{"formula": "MgCa₇", "sg": "Im3̄m", "xc": "r2SCAN", "ρ_calc [g/cm³]": 1.58, "formation energy ΔEcp relative to the most competing phases [meV/atom]": 52, "crystal binding energy relative to isolated atoms [eV per atom]": 2.01, "electronic DOS g(EF) [per eV per atom]": 1.12}